Simulation summary

formula & case & functional & remark & result \\
\hline
gaseous PdH & name: palladium monohydride & binary-encounter-Bethe (BEB) theory on G0W0 levels//ωB97X-D3(BJ) & not checked against measurements & total electron-impact ionization cross section at 70 eV 7.63 Å²; total electron-impact ionization cross section at 100 eV 7.47 Å²; total electron-impact ionization cross section at 200 eV 6.14 Å²; total electron-impact ionization cross section at 500 eV 3.75 Å²; total electron-impact ionization cross section at 1000 eV 2.31 Å² \\
amorphous InGaZnO4 of low density (5.24 g/cm³) & O atom (neighbours Ga at 1.85 Å (which has 4 O), Ga at 1.99 Å (5 O), In at 2.23 Å (6 O), In at 2.47 Å (5 O); 3.33 Å from the defect) at an O vacancy (charge +2; the missing O was bonded to 2 Ga and 1 Zn; nearest metals Zn at 2.3 Å, Ga at 2.5 Å, Ga at 2.7 Å, In at 3.3 Å and Ga at 3.8 Å), 1 eV broadening, energy scale calibrated to ZnO's measured peak & LAK with a full core hole on r2SCAN geometries & such values missed their lab check; a learned potential made the glass; includes a lasting rearrangement of the glass & peak energy of the O K-edge absorption (5th of 5 peaks) 541.3 eV \\